compound	symmetry	system	theory	remark	specific surface energy [J m⁻²]
rhombohedral CuNi2Co	#166	(11-20) surface plane, film 7.4 angstroms in thickness	BEEF-vdW	doubtful: it includes the strain energy of another functional's geometry	2.10
Ca2Al3	Fdd2	(100) surface, 5.1 Å film	hybrid DFT (HSE06)	doubtful: it includes the strain energy of another functional's geometry	0.87
rhombohedral Sc2SbTe	#166	(11-20) surface plane, film 8.2 angstroms in thickness	PET-MAD-S 1.6 (machine-learned potential)	-	0.92
Ra2AuO3	Immm	(001) surface, 13.4 Å film	DFT (r2SCAN)	-	0.51